Computed values

cubic Y2O3 (Ia-3), Ge on Y's site next to Si on Y's site, charge -2, C1 symmetry | PBEsol at r²SCAN's lattice | mean distance from Si to 3 O neighbours (for the defect's Si) 1.694 Å
monoclinic ZrO2 (P21/c, monoclinic), Si_Zr, charge -1, C1 symmetry | HSE06 at r²SCAN's lattice | mean distance from Si to 3 O neighbours (for the defect's Si) 1.668 Å